Computed values

Crystal  Symmetry  Case  Functional  HSE06 rms displacement of Np along one axis at 0 K [Å]  HSE06 rms displacement of Np along one axis at 298 K [Å]
Li5NpO6  P3112  element: Np  harmonic phonons in HSE06 (as a correction to r²SCAN's)  0.0261  0.064